formula	system	theory	largest Br-Ta-Cl angle [degrees]
gaseous TaClBr4	name: tetrabromochlorotantalum	ωB97X-D3(BJ)	180